formula; space group; case; method; result
Ca2B2SiO7; P-421m; +2% axial strain in the [100] direction; DFT (PBEsol); "energy relative to the unstrained cell 3.047 meV/atom; uniaxial stress, positive in tension 4.903 GPa"
Al2NiCoIr2Hf2; P-4m2; +1% axial strain in the [100] direction; SevenNet-l3i5 (machine-learned potential); "energy relative to the unstrained cell -1.311 meV/atom; uniaxial stress, positive in tension -0.670 GPa"
Zn5Hg3S6Se2; P3m1; +1.6% biaxial strain in (0001), no Poisson relaxation; DFT (PBEsol); "energy relative to the unstrained cell 4.450 meV/atom; mean in-plane stress, positive in tension 2.089 GPa"
Al10Cu2MoW3; P4/mmm; -0.5% equibiaxial strain in (001); r2SCAN meta-GGA; "energy relative to the unstrained cell 0.950 meV/atom; mean in-plane stress, positive in tension -2.021 GPa"